Simulation summary

1. amorphous InGaZnO₄ quenched at 3 K/ps, Zn atom (bonded to 4 O; 3.49 Å from the defect) at interstitial H (charge -1; as a hydroxyl; nearest metals Ga at 2.2 Å, In at 2.5 Å, Zn at 2.6 Å, Ga at 2.7 Å and Ga at 2.8 Å): HSE06 on r²SCAN geometries (remark: such values missed their lab check; a learned potential made the glass; it may ionize in a larger cell; metals trap two of the electrons, and in HSE06 such forms are almost never as stable as charge +1; includes a lasting rearrangement of the glass; the sign means little, as η is near 1) quadrupole coupling C_Q of ⁶⁷Zn 31.2 MHz